We ran ωB97X-D3(BJ) on gaseous OsH3 (name: osmium trihydride) and found that its Os-H distance (center to ligand) is 1.587 Å and its H-Os-H angle is 104 degrees.